First-principles data

| Crystal | Symmetry | Functional | Result |
|---|---|---|---|
| Pt2GeO6 | C2/m | r2SCAN+rVV10 | Bader partial charge averaged over Pt sites 1.61 e; Bader partial charge averaged over Ge sites 2.42 e; Bader partial charge averaged over O sites -0.94 e |
| Au4Cr | I4/m | r2SCAN | Bader partial charge averaged over Cr sites 1.04 e; Bader partial charge averaged over Au sites -0.26 e |
| In4Se | I4/m | r2SCAN+rVV10 | Bader partial charge averaged over In sites 0.24 e; Bader partial charge averaged over Se sites -0.95 e |
| LiGeSbF6 | P3 | r2SCAN+rVV10 | Bader partial charge averaged over Li sites 0.92 e; Bader partial charge averaged over Ge sites 1.53 e; Bader partial charge averaged over Sb sites 2.22 e; Bader partial charge averaged over F sites -0.78 e |
| Sn2ScCuS5 | Cmc21 | r2SCAN | Bader partial charge averaged over Cu sites 0.57 e; Bader partial charge averaged over Sc sites 1.85 e; Bader partial charge averaged over Sn sites 1.35 e; Bader partial charge averaged over S sites -1.02 e |
| C16H6O8Pb2 | C2/m | r2SCAN+rVV10 | Bader partial charge averaged over Pb sites 1.48 e; Bader partial charge averaged over H sites 0.07 e; Bader partial charge averaged over C sites 0.42 e; Bader partial charge averaged over O sites -1.26 e |
| InIr4Sr2Ge3 | P-4m2 | r2SCAN | Bader partial charge averaged over Sr sites 1.41 e; Bader partial charge averaged over Ir sites -1.06 e; Bader partial charge averaged over In sites 0.62 e; Bader partial charge averaged over Ge sites 0.26 e |
| FrF5 | C2/c | r2SCAN | Bader partial charge averaged over Fr sites 0.96 e; Bader partial charge averaged over F sites -0.19 e |
| NbNiO4 | C2/m | r2SCAN+U | Bader partial charge averaged over Ni sites 1.52 e; Bader partial charge averaged over Nb sites 2.83 e; Bader partial charge averaged over O sites -1.09 e |
| La21Mn8Si7C12 | Fm-3m | r2SCAN | Bader partial charge averaged over La sites 1.42 e; Bader partial charge averaged over Mn sites 0.49 e; Bader partial charge averaged over Si sites -2.05 e; Bader partial charge averaged over C sites -1.62 e |
| C8H9F8N4NiP | P4/nmm | r2SCAN+rVV10 | Bader partial charge averaged over Ni sites 1.34 e; Bader partial charge averaged over C sites 0.58 e; Bader partial charge averaged over P sites 3.99 e; Bader partial charge averaged over N sites -1.30 e; Bader partial charge averaged over H sites 0.20 e; Bader partial charge averaged over F sites -0.82 e |
| UY3Cs4Te8 | R-3m | r2SCAN+rVV10 | Bader partial charge averaged over Cs sites 0.75 e; Bader partial charge averaged over Y sites 1.89 e; Bader partial charge averaged over U sites 1.72 e; Bader partial charge averaged over Te sites -1.30 e |
| Fe5V3 | Cmmm | r2SCAN | Bader partial charge averaged over V sites 0.82 e; Bader partial charge averaged over Fe sites -0.49 e |
| Mn6Ta5Ti | Cmmm | r2SCAN | Bader partial charge averaged over Ti sites 1.31 e; Bader partial charge averaged over Ta sites 0.68 e; Bader partial charge averaged over Mn sites -0.79 e |
| CaCl3F12 | R3c | r2SCAN | Bader partial charge averaged over Ca sites 1.71 e; Bader partial charge averaged over Cl sites 1.42 e; Bader partial charge averaged over F sites -0.50 e |
| ZnHgP2O7 | C2 | r2SCAN | Bader partial charge averaged over Hg sites 1.24 e; Bader partial charge averaged over Zn sites 1.50 e; Bader partial charge averaged over P sites 3.88 e; Bader partial charge averaged over O sites -1.50 e |